Calculated properties

PBE0 run on InGaAlN3 (space group Cmc21) finished: calculated band gap = 3.30 eV